[HSE06] regular silicon-silicon bond near the interface of SiO2 with (001) silicon (structural model 2), Si side of interface 1, 1.9 Å in, 2×O + 2×Si bonding (remark: one site in one model): net spin polarization N↑ − N↓ in charge state +1 = 1 μB, smallest Si-Si interatomic distance across the vacant site (charge state +1) = 2.73 Å, highest Hirshfeld atomic spin density, on Si, q = +1 = 0.23 μB
[r2SCAN-D4/SMD//B3LYP-D4] Si-H bond cleavage in SiH2(GeH3)-H (SiGe cluster model) by aqueous HF, with 3 extra explicit water molecules and 1 M etchant, via an associative route (remark: this method missed its lab check; in ωB97M-V/SMD it lies below a neighboring minimum, so is no barrier from that side): Gibbs energy change at 25 °C on going from the separated reactants to transition state 1 (Si-F formation accompanied by 2 H transfers) = 65.4 kJ mol⁻¹
[optB88-vdW//rev-vdW-DF2] adsorbed HCOOH on a molybdenum (110) surface already covered with 1.7 ethylbenzene molecules per square nanometer, 1.75 nm² cell, PhEt: ethylbenzene (remark: the same calculation in rev-vdW-DF2 missed its lab check on clean surfaces; the search may have missed a lower arrangement of the layer; the clean surface's cell may differ in width): shift in adsorption energy vs. the clean surface (positive if weaker) = -0.04 eV
[r2SCAN on r2SCAN+rVV10 geometries] HfO2(-111) (monoclinic, hydroxylated, 2.3 terminal OH nm⁻² + 2.3 bridging OH nm⁻²), C atom (bonded to O and Mo; one of 5 alike) of intact adsorbed Mo(CO)6, adsorbed at a surface density of 0.76 × 10¹⁴ per cm² (remark: a bond of the surface opens): Q_Bader of C (ground state) = 0.79 e, Bader charge on C in the core-hole state, including the charge of the hole = 0.22 e, Bader electrons gained by the adsorbate upon core-hole creation (overestimates the charge transfer) = 0.18, range of initial-state C 1s core-level shifts among like atoms (max − min) = 0.53 eV
[r2SCAN+rVV10] HfO2 in the polar orthorhombic Pca2_1 structure with Gd replacing 6.25% and Ce replacing 3.12% of the cations, charge-balanced by vacancies on 1.56% of the O sites, zero stress, single Hf29Gd2CeO63 SQS, lowest-energy unconstrained switching path found, 32 f.u. reversed (remark: 4f levels left out): volume per cation at the transition state = 33.81 Å^3, theoretical Eg (at the transition state) = 2.4 eV
[ωB97X-D3(BJ)] gaseous FeF2(CO)⁺, sextet, cation of: carbonyldifluoroiron: Fe Hirshfeld charge = 0.98 e, Hirshfeld net atomic charge on each fluorine = -0.16 e, Hirshfeld charge on the CO ligand = 0.35 e, Hirshfeld spin population on the Fe atom = 4.22, Hirshfeld ρs per F atom = 0.35, Hirshfeld ρs(CO ligand) = 0.08
[r2SCAN-D4//ωB97X-D3(BJ)] gaseous Zr(NMe2)4, name: tetrakis(dimethylamido)zirconium (TDMAZ) (remark: not checked against measurements; the ion is at best metastable): adiabatic EA = -0.34 eV, vertical detachment energy of the anion = 0.26 eV
[rev-vdW-DF2] Ru(0001) with adsorbed CH2CHCHCH2: shortest adsorbate-to-substrate C–Ru bond distance = 2.13 Å, longest carbon-carbon bond length in the adsorbate = 1.46 Å